Calculated properties

* ordered Zr₀.₂₅Ti₀.₇₅Si (space group Pmm2, No. 25): MACE-MPA-0 (machine-learned potential) enthalpy of formation -0.5 eV atom⁻¹
* Mn1 W1 (space group Cmmm, No. 65): r2SCAN (remark: doubtful: it includes the strain energy of another functional's geometry) enthalpy of formation 0.2 eV atom⁻¹